Calculated properties

monoclinic K3EuP2O8 (space group #11) was studied in r²SCAN, where its elongation of the crystal's equilibrium form equals 1.09, its flatness of the Wulff construction equals 1.55, its proportion of the equilibrium particle surface occupied by the dominant facet type equals 39 %, its Wulff-averaged surface energy equals 0.52 J/m^2, its E_f of a 5 nm nanoparticle equals -2.633 eV atom⁻¹ and its sphericity (Wulff construction) equals 0.85.
Within r2SCAN+rVV10, rhombohedral Ga2MgLi6 (space group #166) is found to have an elongation of the crystal's equilibrium form of 1.02, a flatness of the Wulff construction of 1, a proportion of the equilibrium particle surface occupied by the dominant facet type of 34 %, a Wulff-averaged surface energy of 0.74 J/m^2, an E_f of a 5 nm nanoparticle of -0.100 eV atom⁻¹ and a sphericity (Wulff construction) of 0.97.